{"compound": "HfZrTi4N6", "space_group": "#5", "system": "under +2.25% shear between [001] and [010]", "method": "DFT-PBEsol", "N(E) within ~0.4 eV of EF [states/eV per atom]": 0.406, "strain energy [meV per atom]": 2.718, "tangential stress [GPa]": 3.956}
{"compound": "Be12Fe", "space_group": "#139", "system": "using the Be12Ti cell parameters", "method": "LAK", "N(E) within ~0.4 eV of EF [states/eV per atom]": 0.189, "spin polarization P close to the Fermi level [%]": -9.30, "largest atomic spin magnetic moment [Bohr magnetons]": 2.589}
{"compound": "TaIr3O8", "space_group": "#65", "method": "DFT-r2SCAN", "N(E) within ~0.4 eV of EF [states/eV per atom]": 0.337}
{"compound": "TaW3Si8", "space_group": "#47", "system": "+1% isotropic strain within the (001) plane", "method": "DFT-PBE", "N(E) within ~0.4 eV of EF [states/eV per atom]": 0.217, "strain energy [meV per atom]": 3.975, "average in-plane stress (tensile positive) [GPa]": 4.498}
{"compound": "LiZn2O3", "space_group": "#15", "system": "uniaxial [010] strain of -2.4%, laterally clamped", "method": "DFT-r2SCAN", "remark": "doubtful", "N(E) within ~0.4 eV of EF [states/eV per atom]": 0.551}
{"compound": "CoZn5O6", "space_group": "#156", "method": "LAK", "remark": "doubtful", "N(E) within ~0.4 eV of EF [states/eV per atom]": 0.030, "spin polarization P close to the Fermi level [%]": -70.72}
{"compound": "CuMnSb", "space_group": "#119", "method": "AM05", "N(E) within ~0.4 eV of EF [states/eV per atom]": 0.358, "largest atomic spin magnetic moment [Bohr magnetons]": 4.005, "observed": "CuMnSb (cubic, F-43m): ordered moment 3.9 μB (for Mn, 4.2 K)"}
{"compound": "Ti2Ni", "space_group": "Fd-3m", "system": "at 1.5 GPa", "method": "WC", "remark": "doubtful: the average over energy may be far from the value at the Fermi level itself, and can even change the other way", "N(E) within ~0.4 eV of EF [states/eV per atom]": 1.458}
{"compound": "NbW2MoSe8", "space_group": "#25", "system": "-0.75% isotropic strain within the (010) plane", "method": "PBE+D3(BJ)", "remark": "doubtful: the average over energy may be far from the value at the Fermi level itself, and can even change the other way", "N(E) within ~0.4 eV of EF [states/eV per atom]": 0.269}
{"compound": "CrMoCN", "space_group": "#8", "method": "DFT-PBE", "N(E) within ~0.4 eV of EF [states/eV per atom]": 0.640}
{"compound": "TaMoO4", "space_group": "#14", "method": "DFT-PBEsol", "N(E) within ~0.4 eV of EF [states/eV per atom]": 0.321, "spin polarization P close to the Fermi level [%]": 25.92}
{"compound": "SnZnSe2", "space_group": "P4mm", "system": "at 2 GPa", "method": "r2SCAN+D3(BJ)-ATM", "N(E) within ~0.4 eV of EF [states/eV per atom]": 0.211}
{"compound": "Ti4Hf4CN7", "space_group": "#38", "method": "BLYP", "N(E) within ~0.4 eV of EF [states/eV per atom]": 0.350}
{"compound": "MoNb2N3", "space_group": "P4/mmm", "method": "DFT-PBEsol", "N(E) within ~0.4 eV of EF [states/eV per atom]": 0.534}
{"compound": "GeSi9C2", "space_group": "P3m1", "system": "+2.25% biaxial strain in the (0001) plane", "method": "GFN1-xTB (tight binding)", "N(E) within ~0.4 eV of EF [states/eV per atom]": 0.074, "strain energy [meV per atom]": 11.03, "average in-plane stress (tensile positive) [GPa]": 4.313}
{"compound": "Ge2Sn", "space_group": "#156", "system": "-2.25% isotropic strain within the (0001) plane", "method": "PW91", "N(E) within ~0.4 eV of EF [states/eV per atom]": 0.163}